Q: What does hybrid DFT (HSE06) give for the (010) facet of barium nickel oxide BaNiO2 in #63 (top layer Ba, then 2 O, from the bulk band edges)?
A: The electron affinity is 0.17 eV.

Task: estimate the DFT (r2SCAN) result for the (110) facet of NaMoSbO5 in #14 (top layer Na, then O, from the bulk band edges).
Answer: electron affinity 2.65 eV

Task: estimate the hybrid DFT (HSE06) result for the (131) facet of magnesium nickel oxide Mg5NiO6 in #12 (top layer Mg5NiO6, then Mg5NiO6, from the bulk band edges).
Answer: electron affinity 0.14 eV

Task: estimate the r2SCAN+rVV10 result for the (101) facet of C10H4O4Pb in #2 (top layer O, then O and C, from the bulk band edges).
Answer: electron affinity 3.83 eV

Task: estimate the DFT (r2SCAN) result for the (001) facet of lanthanum(III) molybdate in #113 (top layer O, then Mo, from the bulk band edges).
Answer: electron affinity 4.81 eV

Task: estimate the r2SCAN+rVV10 result for the (110) facet of Ag2Al2Te3S in #5 (top layer Te, then Al, Te and Al, from the bulk band edges).
Answer: electron affinity 3.98 eV

Q: What does DFT (r2SCAN) give for the (110) facet of yttrium copper antimonide Y3Cu3Sb4 in #220 (top layer half a plane of Sb, then YCu, from the bulk band edges)?
A: The electron affinity is 4.33 eV.

Task: estimate the hybrid DFT (HSE06) result for the (100) facet of NaUO2(BO3) in #57 (top layer Na, then O, from the bulk band edges).
Answer: electron affinity 3.17 eV

Q: What does DFT (r2SCAN) give for the (10-10) surface of Nd(ClO4)3 in P63/m (ending in half a plane of O over half a plane of O and Cl, from the bulk band edges) (remark: 4f levels left out)?
A: The electron affinity is 3.53 eV.

Task: estimate the r2SCAN+U result for the (100) facet of strontium cobalt fluoride SrCoF5 in #15 (top layer F, then F and SrCoF, from the bulk band edges).
Answer: electron affinity 6.33 eV

Q: What does DFT (r2SCAN) give for the (001) facet of lanthanum copper molybdenum oxide La4Cu3MoO12 in #11 (top layer O, then La2MoO5, from the bulk band edges)?
A: The electron affinity is 4.48 eV.

Q: What does hybrid DFT (HSE06) give for the (11-1) facet of LaCO in #12 (top layer O, then C, from the bulk band edges)?
A: The electron affinity is 1.89 eV.

Q: What does DFT (r2SCAN) give for the (10-11) facet of hexagonal tungsten disilicide in #180 (top layer half a plane of Si, then Si, from the bulk band edges)?
A: The electron affinity is 4.40 eV.

Q: What does hybrid DFT (HSE06) give for the (001) facet of barium antimonide Ba2Sb3 in #14 (top layer half a plane of Ba, then half a plane of Ba and Sb, from the bulk band edges)?
A: The electron affinity is 1.61 eV.

Q: What does r2SCAN+rVV10 give for the (20-1) facet of Ag2RuO2F4 in #12 (top layer 2 F, then Ag, from the bulk band edges)?
A: The electron affinity is 6.55 eV.

Task: estimate the DFT (r2SCAN) result for the (010) facet of CuCo(PO4)2 in #11 (top layer O, then O and CuCoP2O4, from the bulk band edges).
Answer: electron affinity 7.97 eV

Task: estimate the hybrid DFT (HSE06) result for the (11-3) facet of zinc beryllium selenide ZnBeSe2 in #8 (top layer ZnBeSe, then Se, from the bulk band edges).
Answer: electron affinity 2.67 eV

Q: What does r2SCAN+U give for the (001) facet of Ca2CrSbO6 in #14 (top layer Ca2O2, then 2 O, from the bulk band edges)?
A: The electron affinity is 1.48 eV.

Task: estimate the DFT (r2SCAN) result for the (20-1) facet of SrTi(PO4)2 in #15 (top layer half a plane of SrO2, then 2 O, from the bulk band edges).
Answer: electron affinity 4.84 eV

Q: What does hybrid DFT (HSE06) give for the (102) surface of Ca2AgFeO3Se in P4/nmm (ending in half a plane of O over Fe, half a plane of O and Ca, from the bulk band edges)?
A: The electron affinity is 2.42 eV.

Q: What does hybrid DFT (HSE06) give for the (112) surface of LiGdCl4 in I41/a (ending in half a plane of Cl over Cl, half a plane of Cl and Cl, from the bulk band edges)?
A: The electron affinity is 3.28 eV.

Task: estimate the hybrid DFT (HSE06) result for the (11-20) surface of NaBe4SbO7 in P63mc (ending in half a plane of Be2O4 over NaBe2SbO3, from the bulk band edges).
Answer: electron affinity 2.91 eV

Q: What does DFT (r2SCAN) give for the (100) surface of Na2Mn(NH2)4 in P21/c (ending in 2 H over half a plane of H, half a plane of N, N, half a plane of H and NaMn, from the bulk band edges)?
A: The electron affinity is 2.04 eV.

Task: estimate the hybrid DFT (HSE06) result for the (100) surface of ZrSnS3 in Pnma (ending in Sn over S (out of ZrS), S, Zr (out of ZrS) and S, from the bulk band edges).
Answer: electron affinity 3.64 eV